compound	space group	method	result
La2Cu2O5	C2/c	r²SCAN+U	signed distance to the hull of all other phases (positive above) 30 meV per atom
fluorite-type TmH2(331)	-	DFT-PBEsol	γ_surf 1.29 J m⁻²
MgHf5N6	C2/m, monoclinic	DFT (r2SCAN)	atomic volume 11.4 Å³/atom
Zn3BeSi2O8(10-11)	R3, rhombohedral	DFT (r2SCAN)	γ_surf 1.30 J m⁻²